According to r2SCAN+rVV10, an atomically thin sheet of platinum(IV) sulfide (P3̄m1) (layer count 1) has an electron band mass of 0.39 m_0.